As measured, undoped In2S3 (I41/amd) has a band gap of 2.1 eV. We ran DD-r2SCANH on substitutional aluminum on the indium site in ε-In2S3 (substituted fraction x = 1/12) and found that its computed largest spacing between adjacent energy levels near the Fermi level is 1.864 eV and its computed energy of the lowest unoccupied state relative to the highest occupied state is 1.864 eV. We ran r²SCAN on Cs3RbAg2Bi2 (Pm) and found that its computed largest spacing between adjacent energy levels near the Fermi level is 1.122 eV and its computed energy of the lowest unoccupied state relative to the highest occupied state is 1.122 eV. We ran HSE on PbCs2GeBr6 (Fm-3m) and found that its computed largest spacing between adjacent energy levels near the Fermi level is 1.737 eV and its computed energy of the lowest unoccupied state relative to the highest occupied state is 1.737 eV. We ran HSE06+D3(BJ) on a neutral tellurium self-interstitial in ordered MoS1.5Te0.5 (P2/m) (24-site supercell) (remark: doubtful: the cell, or its vacuum, may be too small for this result) and found that its computed largest spacing between adjacent energy levels near the Fermi level is 0.255 eV and its computed energy of the lowest unoccupied state relative to the highest occupied state is 0.255 eV. Measurements on undoped CuYO2 (phase not stated) find an optical gap of 3.5 eV. We ran r2SCAN+rVV10 on substitutional lutetium on the yttrium site in 2H-CuYO2 (substituted fraction x = 1/8) and found that its computed largest spacing between adjacent energy levels near the Fermi level is 2.912 eV and its computed energy of the lowest unoccupied state relative to the highest occupied state is 2.912 eV. When Si substituting for As (next to 1 Al and 3 Ga) in Ga3Al3P2As4 (Pmm2) (12.5% Si) is calculated with HSE, the computed largest spacing between adjacent energy levels near the Fermi level is 1.310 eV and the computed energy of the lowest unoccupied state relative to the highest occupied state is 0.000 eV. In the lab, CdAs2 (I4122) shows a band gap of 1.0 eV (tetragonal). We ran r2SCAN+D3(BJ) on CdAs2 (I4122) and found that its computed largest spacing between adjacent energy levels near the Fermi level is 0.631 eV and its computed energy of the lowest unoccupied state relative to the highest occupied state is 0.631 eV. When a neutral sodium vacancy defect (4-fold site) in weberite (AlMgNa2F7) (44-site supercell) is calculated with PBE0 (remark: doubtful: the run may have ended in a false, metastable or unconverged electronic or spin state), the computed largest spacing between adjacent energy levels near the Fermi level is 7.565 eV and the max. atomic spin moment ms is 0.751 μ_B. When Cs2S (Pnma) is calculated with HSE, the computed largest spacing between adjacent energy levels near the Fermi level is 3.118 eV and the computed energy of the lowest unoccupied state relative to the highest occupied state is 3.118 eV. We ran HSE on a neutral scandium vacancy defect (site 2 of 2) in AlSc4YN6 (P2/m) (24-site supercell) (remark: doubtful: the moment doesn't fit the electron count, so bands are partly filled on this k-mesh) and found that its computed largest spacing between adjacent energy levels near the Fermi level is 0.405 eV, its computed energy of the lowest unoccupied state relative to the highest occupied state is 0.000 eV, its net magnetic moment of the simulation cell (spin only) is 2.25 μ_B and its max. atomic spin moment ms is 0.538 μ_B. We ran HSE on CrCdRbCl6 (P312) and found that its computed largest spacing between adjacent energy levels near the Fermi level is 4.178 eV, its computed energy of the lowest unoccupied state relative to the highest occupied state is 4.178 eV and its max. atomic spin moment ms is 2.886 μ_B. When substitutional vanadium on the zirconium site in Zr2N2O (Immm) (doped with 10% vanadium, biaxially strained by +3% in the ordered crystal's own (100) plane) is calculated with DD-RSH-CAM (remark: doubtful), the computed largest spacing between adjacent energy levels near the Fermi level is 3.502 eV. In the lab, undoped SiO2 (phase not stated) shows a band gap of 9.0 eV (indirect). When a neutral oxygen vacancy defect (site 2 of 8) in SiO2 (P1) (24-site supercell) is calculated with r²SCAN, the computed largest spacing between adjacent energy levels near the Fermi level is 5.438 eV and the computed energy of the lowest unoccupied state relative to the highest occupied state is 5.438 eV. When Zr2TiSnS8 (P2/m) is calculated with HSE06+D3(BJ), the computed largest spacing between adjacent energy levels near the Fermi level is 0.557 eV and the computed energy of the lowest unoccupied state relative to the highest occupied state is 0.557 eV. When Cl substituting for Se (next to 1 Cd, 2 Hg and 1 Zn) in Cd2HgZn3Se6 (Cm) (1 in 18) is calculated with HSE, the computed largest spacing between adjacent energy levels near the Fermi level is 1.444 eV and the computed energy of the lowest unoccupied state relative to the highest occupied state is 0.000 eV. Experimentally, PtS (tetragonal, B17, P42/mmc) has a band gap of 0.64 eV (polycrystal, thermal gap, p-type). When substitutional bismuth on the platinum site in cooperite (PtS) (substituted fraction x = 1/16) is calculated with SCAN, the computed largest spacing between adjacent energy levels near the Fermi level is 0.653 eV and the computed energy of the lowest unoccupied state relative to the highest occupied state is 0.000 eV. When substitutional chlorine on the selenium site (site 7 of 8) in ordered Hf0.25Zr0.5Ti0.25Se2 (P3m1) (substituted fraction x = 1/32) is calculated with HSE06+D3(BJ), the computed largest spacing between adjacent energy levels near the Fermi level is 0.446 eV and the computed energy of the lowest unoccupied state relative to the highest occupied state is 0.000 eV. When S substituting for O (site 7 of 8) in AgNb3O8 (Cm) (12.5% S) is calculated with HSE, the computed largest spacing between adjacent energy levels near the Fermi level is 2.773 eV and the computed energy of the lowest unoccupied state relative to the highest occupied state is 2.773 eV. We ran r2SCANh on a neutral tin vacancy defect in SnGaMgN3 (Cc) (36-site supercell) (remark: doubtful) and found that its computed largest spacing between adjacent energy levels near the Fermi level is 0.965 eV. When substitutional boron on the germanium site in ordered Sn0.5Ge0.5O2 (Cmmm) (substituted fraction x = 1/8) is calculated with HSE, the computed largest spacing between adjacent energy levels near the Fermi level is 1.619 eV, the computed energy of the lowest unoccupied state relative to the highest occupied state is 1.266 eV, the net magnetic moment of the simulation cell (spin only) is 1 μ_B and the max. atomic spin moment ms is 0.404 μ_B. Experiment gives MgGeP2 (sphalerite, F-43m) a band gap of 2.0 eV. When MgGeP2 (I-42d) is calculated with BEEF-vdW, the computed largest spacing between adjacent energy levels near the Fermi level is 1.646 eV and the computed energy of the lowest unoccupied state relative to the highest occupied state is 1.646 eV. We ran M06-2X on Mg2Ba2Sb2O (P63/mmc) and found that its computed largest spacing between adjacent energy levels near the Fermi level is 3.313 eV and its computed energy of the lowest unoccupied state relative to the highest occupied state is 3.313 eV. We ran HSE on ReSrO3 (C2/m) and found that its computed largest spacing between adjacent energy levels near the Fermi level is 1.866 eV and its computed energy of the lowest unoccupied state relative to the highest occupied state is 1.866 eV. We ran AM05 on substitutional ruthenium on the magnesium site in rocksaline MoMgN2 (substituted fraction x = 1/8) and found that its computed largest spacing between adjacent energy levels near the Fermi level is 0.274 eV and its computed energy of the lowest unoccupied state relative to the highest occupied state is 0.274 eV. In the lab, undoped CaCl2 (Pnnm) shows a band gap of 10.5 eV (single crystal, XPS and quantum yield). When Na substituting for Ca in CaCl2 (Pbcn) (1 in 8) is calculated with GGA-PBEsol, the computed largest spacing between adjacent energy levels near the Fermi level is 5.463 eV and the computed energy of the lowest unoccupied state relative to the highest occupied state is 0.000 eV. When ordered Cs2AuAs0.5Sb0.5 (Amm2) is calculated with HSE, the computed largest spacing between adjacent energy levels near the Fermi level is 1.584 eV and the computed energy of the lowest unoccupied state relative to the highest occupied state is 1.584 eV. We ran HSE on ordered Mg0.125Zn0.875Se0.125Te0.875 (Cm) and found that its computed largest spacing between adjacent energy levels near the Fermi level is 2.303 eV and its computed energy of the lowest unoccupied state relative to the highest occupied state is 2.303 eV. In the lab, Ga0.75Al0.25As (alloy, F-43m) shows a band gap of 1.81 eV (film, 300 K, direct, reflectivity). When a neutral Al-on-Ga antisite (site 3 of 6) in Ga3AlAs4 (P3m1) (48-atom cell) is calculated with HSE, the computed largest spacing between adjacent energy levels near the Fermi level is 1.523 eV and the computed energy of the lowest unoccupied state relative to the highest occupied state is 1.523 eV. We ran HSE on a neutral oxygen vacancy defect in ordered Mg0.75Zn0.25O (P-43m) (32-site supercell) and found that its computed largest spacing between adjacent energy levels near the Fermi level is 3.200 eV and its computed energy of the lowest unoccupied state relative to the highest occupied state is 3.200 eV. When S substituting for N (next to 6 Y) in YLuN2 (P-3m1) (16.7% S) is calculated with HSE, the computed largest spacing between adjacent energy levels near the Fermi level is 1.012 eV and the computed energy of the lowest unoccupied state relative to the highest occupied state is 0.000 eV. We ran HSE on substitutional copper on the germanium site in ordered Sn0.75Ge0.25Se (Pm) (substituted fraction x = 1/4) and found that its computed largest spacing between adjacent energy levels near the Fermi level is 0.859 eV and its computed energy of the lowest unoccupied state relative to the highest occupied state is 0.000 eV. When ordered Mg0.75Zn0.25S (P-43m) is calculated with M06-HF, the computed largest spacing between adjacent energy levels near the Fermi level is 8.451 eV and the computed energy of the lowest unoccupied state relative to the highest occupied state is 8.451 eV.